HSE06 run on beta-gallium oxide [No. 12], Cu_Ga, charge -1, spin 1/2, on the Ga site with 6 O at a mean 2.00 Å, about C1 symmetry, nucleus: O with 3 Ga at 1.83 to 2.01 Å and 1 Cu at 2.25 Å, 2.25 Å from the atom with the most spin finished: isotropic ¹⁷O HFCC = -5.14 MHz, anisotropic ¹⁷O hyperfine coupling constant b (A∥ = a + 2b) = -2.77 MHz, ¹⁷O nuclear quadrupole coupling e²Qq/h = 3.67 MHz, EFG asymmetry parameter η = 0.86, spin-up minus spin-down electron count in the atom's Voronoi cell = 0.010 electrons, s-orbital spin population in the atom's PAW sphere = 0.001 electrons
DD-PBE0 on HSE06 geometries run on HfSiO4 [I41/amd], N on O's site next to a vacancy of O, charge 0, spin 1/2, about Cs symmetry, nucleus: O with 1 Si at 1.64 Å and 2 Hf at 2.11 to 2.24 Å, 1.64 Å from the atom with the most spin, mean of 2 alike (remark: this charge is never the stable one) finished: isotropic ¹⁷O HFCC = -25.3 MHz, anisotropic ¹⁷O hyperfine coupling constant b (A∥ = a + 2b) = -6.92 MHz, ¹⁷O nuclear quadrupole coupling e²Qq/h = -2.86 MHz, spin-up minus spin-down electron count in the atom's Voronoi cell = 0.042 electrons
DD-PBE0 on HSE06 geometries run on α-quartz silica [No. 154], N_O, charge 0, spin 1/2, about C1 symmetry, nucleus: O with 2 Si at 1.61 Å, 2.69 Å from the atom with the most spin, the higher in isotropic coupling's size of 2 such finished: isotropic ¹⁷O HFCC = -4.61 MHz, anisotropic ¹⁷O hyperfine coupling constant b (A∥ = a + 2b) = -5.37 MHz, ¹⁷O nuclear quadrupole coupling e²Qq/h = -5.42 MHz, spin-up minus spin-down electron count in the atom's Voronoi cell = 0.027 electrons
DD-PBE0 on HSE06 geometries run on monoclinic hafnium oxide [No. 14], In_Hf, charge 0, spin 1/2, about C1 symmetry, nucleus: O with 2 Hf at 2.03 to 2.08 Å and 1 In at 2.09 Å, 2.72 Å from the atom with the most spin (remark: a lower, rearranged state exists) finished: isotropic ¹⁷O HFCC = -6.05 MHz, anisotropic ¹⁷O hyperfine coupling constant b (A∥ = a + 2b) = -5.33 MHz, ¹⁷O nuclear quadrupole coupling e²Qq/h = -2.54 MHz, spin-up minus spin-down electron count in the atom's Voronoi cell = 0.029 electrons
DD-PBE0 on HSE06 geometries run on α-alumina [No. 167], Oᵢ-Oᵢ, charge -1, spin 1/2, about C1 symmetry, nucleus: O with 4 Al at 1.81 to 2.03 Å, 4.05 Å from the atom with the most spin (remark: this charge is never the stable one) finished: isotropic ¹⁷O HFCC = -24.7 MHz, anisotropic ¹⁷O hyperfine coupling constant b (A∥ = a + 2b) = -6.32 MHz, ¹⁷O nuclear quadrupole coupling e²Qq/h = 1.97 MHz, spin-up minus spin-down electron count in the atom's Voronoi cell = 0.034 electrons
PBEsol on HSE06 geometries run on monoclinic ZrO2 [P21/c], vacancy of O next to a vacancy of Zr, charge -3, spin 1/2, on the O site with 3 Zr at a mean 2.09 Å, about C1 symmetry, nucleus: O with 4 Zr at 2.11 to 2.30 Å, 2.11 Å from the atom with the most spin finished: isotropic ¹⁷O HFCC = -2.69 MHz, anisotropic ¹⁷O hyperfine coupling constant b (A∥ = a + 2b) = -1.79 MHz, ¹⁷O nuclear quadrupole coupling e²Qq/h = -0.88 MHz, spin-up minus spin-down electron count in the atom's Voronoi cell = 0.013 electrons
DD-PBE0 on HSE06 geometries run on monoclinic HZO (HfZrO₄) [No. 7], Fe_Hf, polar orthorhombic phase, Hf and Zr in alternate (001) planes, charge 0, spin 3, about C1 symmetry, nucleus: O with 1 Fe at 2.07 Å, 1 Hf at 2.11 Å and 2 Zr at 2.13 to 2.25 Å, 2.07 Å from the atom with the most spin (remark: a lower, rearranged state exists) finished: isotropic ¹⁷O HFCC = -8.69 MHz, anisotropic ¹⁷O hyperfine coupling constant b (A∥ = a + 2b) = -2.86 MHz, ¹⁷O nuclear quadrupole coupling e²Qq/h = -0.90 MHz, spin-up minus spin-down electron count in the atom's Voronoi cell = 0.106 electrons
r2SCAN on HSE06 geometries run on monoclinic IGZO (InGaZnO₄) [No. 10], Sn_Ga-Oᵢ, Ga and Zn ordered in rows, charge 0, spin 1/2, about C1 symmetry, nucleus: O with 2 Zn at 1.98 Å, 1 O at 2.14 Å, 1 Ga at 2.21 Å and 1 Sn at 2.21 Å, part of the defect, 2.14 Å from the atom with the most spin (remark: this charge is never the stable one; in a test radical the isotropic part was over 25% off the all-electron value) finished: isotropic ¹⁷O HFCC = -83.8 MHz, anisotropic ¹⁷O hyperfine coupling constant b (A∥ = a + 2b) = -61.4 MHz